Calculated properties

With PET-OMAD-S (machine-learned potential), we obtain for half-Heusler niobium iron antimonide (6 GPa) (remark: without LO-TO splitting) a top zone-centre optical mode of 275 cm^-1.